r²SCAN, with a whole hole gives Sr2LaAlGe2O9 (P3m1) (element: Al, hole: whole) a first-inflection energy of the aluminum K absorption edge with a full 1s core hole of 1565.7 eV, a photon energy of the first Al K-edge NEXAFS peak (FCH) of 1566.2 eV, an Al K-edge XANES first-peak cross section (full core hole) of 0.173 Mb and an Al K-edge XAS energy at maximum intensity, E_max (FCH) of 1570.1 eV.